{"formula": "CrB-type yttrium monosilicide", "measured": "density = 4.53 g/cm³ (X-ray)", "xc": "r2SCAN meta-GGA", "volumetric mass density [g/cm3]": 4.47, "formation energy with respect to competing phases [meV/atom]": -77, "E_coh [eV per atom]": 5.29, "DOS at the Fermi level [per eV per atom]": 0.48}
{"formula": "YBiHf₂O₈", "sg": "Fmm2", "xc": "r2SCAN meta-GGA", "volumetric mass density [g/cm3]": 9.00, "formation energy with respect to competing phases [meV/atom]": 47, "E_coh [eV per atom]": 6.45}
{"formula": "Ge₂Si₂O₇", "sg": "C2/c", "xc": "r2SCAN meta-GGA", "volumetric mass density [g/cm3]": 4.05, "formation energy with respect to competing phases [meV/atom]": 109, "E_coh [eV per atom]": 5.64}
{"formula": "Pa₂SnO₂", "sg": "I4/mmm", "xc": "r2SCAN meta-GGA", "volumetric mass density [g/cm3]": 10.57, "formation energy with respect to competing phases [meV/atom]": -11, "E_coh [eV per atom]": 6.77, "DOS at the Fermi level [per eV per atom]": 0.68}
{"formula": "Ta4Ga2N", "sg": "P4/mmm", "xc": "r2SCAN meta-GGA", "volumetric mass density [g/cm3]": 13.68, "formation energy with respect to competing phases [meV/atom]": 243, "E_coh [eV per atom]": 6.45, "DOS at the Fermi level [per eV per atom]": 0.63}
{"formula": "hexagonal strontium nickelate", "xc": "r2SCAN meta-GGA", "volumetric mass density [g/cm3]": 5.44, "formation energy with respect to competing phases [meV/atom]": 17, "E_coh [eV per atom]": 4.93}
{"formula": "Ti₃P", "sg": "Pnma", "measured": "Ti3P (P42/n): density = 4.64 g/cm³ (X-ray)", "xc": "GGA-PBEsol", "volumetric mass density [g/cm3]": 4.81, "formation energy with respect to competing phases [meV/atom]": 36, "DOS at the Fermi level [per eV per atom]": 1.02}
{"formula": "HfWC₂", "sg": "P6₃/mmc", "xc": "r2SCAN meta-GGA", "volumetric mass density [g/cm3]": 14.35, "formation energy with respect to competing phases [meV/atom]": 18, "E_coh [eV per atom]": 8.00, "DOS at the Fermi level [per eV per atom]": 0.03}
{"formula": "Sc₆CuSn₂", "sg": "P6̄2m", "xc": "r2SCAN+rVV10", "volumetric mass density [g/cm3]": 4.75, "formation energy with respect to competing phases [meV/atom]": 28, "E_coh [eV per atom]": 4.54, "DOS at the Fermi level [per eV per atom]": 0.63}
{"formula": "Mg₃Zn₂In₅N₅S₅", "sg": "Pmc2₁", "xc": "r2SCAN meta-GGA", "volumetric mass density [g/cm3]": 4.63, "formation energy with respect to competing phases [meV/atom]": 50, "E_coh [eV per atom]": 3.64}
{"formula": "ErHf₂Os₃", "sg": "P4/mmm", "xc": "r2SCAN meta-GGA", "volumetric mass density [g/cm3]": 17.21, "formation energy with respect to competing phases [meV/atom]": 40, "DOS at the Fermi level [per eV per atom]": 0.28}
{"formula": "Fe₉Co₆B₂", "sg": "I4₁/amd", "xc": "r2SCAN meta-GGA", "volumetric mass density [g/cm3]": 8.00, "formation energy with respect to competing phases [meV/atom]": 10, "E_coh [eV per atom]": 5.09, "DOS at the Fermi level [per eV per atom]": 0.35}
{"formula": "Hf₆NiGe₂", "sg": "P6̄2m", "xc": "r2SCAN meta-GGA", "volumetric mass density [g/cm3]": 12.42, "E_coh [eV per atom]": 6.18, "DOS at the Fermi level [per eV per atom]": 0.743}
{"formula": "HfZr₂O₃", "sg": "P6̄2c", "xc": "r2SCAN meta-GGA", "volumetric mass density [g/cm3]": 8.91, "formation energy with respect to competing phases [meV/atom]": 36, "E_coh [eV per atom]": 7.24, "DOS at the Fermi level [per eV per atom]": 0.02}
{"formula": "Mn₂Fe₃Si", "sg": "R3̄m", "xc": "r2SCAN meta-GGA", "volumetric mass density [g/cm3]": 6.67, "formation energy with respect to competing phases [meV/atom]": 49, "E_coh [eV per atom]": 4.32, "DOS at the Fermi level [per eV per atom]": 0.48}
{"formula": "Nb₆CN₂", "sg": "P312", "xc": "r2SCAN+rVV10", "volumetric mass density [g/cm3]": 8.14, "formation energy with respect to competing phases [meV/atom]": -19, "E_coh [eV per atom]": 7.39, "DOS at the Fermi level [per eV per atom]": 0.31}
{"formula": "SrTaN₂", "sg": "R3̄m", "xc": "r2SCAN meta-GGA", "volumetric mass density [g/cm3]": 9.35, "formation energy with respect to competing phases [meV/atom]": 144, "E_coh [eV per atom]": 6.05, "DOS at the Fermi level [per eV per atom]": 0.34}
{"formula": "Zn₈TeSe₂S₅", "sg": "P4̄2m", "xc": "r2SCAN meta-GGA", "volumetric mass density [g/cm3]": 4.71, "formation energy with respect to competing phases [meV/atom]": 30, "E_coh [eV per atom]": 2.98}
{"formula": "niobium phosphide", "sg": "P6̄m2", "measured": "NbP (tetragonal, I41md): density = 6.54 g/cm³ (theoretical density)", "xc": "r2SCAN meta-GGA", "volumetric mass density [g/cm3]": 6.42, "formation energy with respect to competing phases [meV/atom]": 11, "E_coh [eV per atom]": 6.01, "DOS at the Fermi level [per eV per atom]": 0.19}
{"formula": "NH₄NaLi₂Lu₃Be₂F₁₇", "sg": "R3", "xc": "r2SCAN meta-GGA", "volumetric mass density [g/cm3]": 4.69, "formation energy with respect to competing phases [meV/atom]": 68, "E_coh [eV per atom]": 5.02}
{"formula": "NaLiSrSiO₄", "sg": "I4̄", "xc": "r2SCAN meta-GGA", "volumetric mass density [g/cm3]": 3.65, "formation energy with respect to competing phases [meV/atom]": 19, "E_coh [eV per atom]": 5.35}
{"formula": "DyScRu₄Si₂C₂", "sg": "Amm2", "xc": "r2SCAN meta-GGA", "volumetric mass density [g/cm3]": 7.92, "formation energy with respect to competing phases [meV/atom]": 23, "DOS at the Fermi level [per eV per atom]": 0.46}
{"formula": "Ba(BF4)2", "sg": "Pnn2", "xc": "r2SCAN meta-GGA", "volumetric mass density [g/cm3]": 2.70, "E_coh [eV per atom]": 5.39}
{"formula": "ZnSc₄N₃", "sg": "P6₃/mmc", "xc": "r2SCAN meta-GGA", "volumetric mass density [g/cm3]": 4.39, "formation energy with respect to competing phases [meV/atom]": 68, "E_coh [eV per atom]": 5.66, "DOS at the Fermi level [per eV per atom]": 0.38}